| formula | space group | system | functional | result |
|---|---|---|---|---|
| Co2Si | Pnma | Au substituting for Co (site 2 of 2), 1 in 16 | r²SCAN+rVV10 | average DOS within approximately ±0.4 eV of the Fermi level 0.554 states/eV per atom; spin polarization ratio near the Fermi energy -29.81 %; net μ_spin per cell 11.36 Bohr magnetons; maximum site-projected spin moment 1.222 Bohr magnetons |
| Hf₂GaN | R-3m | - | PBEsol | average DOS within approximately ±0.4 eV of the Fermi level 0.337 states/eV per atom |
| rocksalt indium phosphide | Fm-3m | indium-site yttrium, 1 in 16 | PBEsol | average DOS within approximately ±0.4 eV of the Fermi level 0.480 states/eV per atom |
| ordered SnMoS₃.₅Te₀.₅ | Cm | - | r²SCAN-L | average DOS within approximately ±0.4 eV of the Fermi level 0.413 states/eV per atom |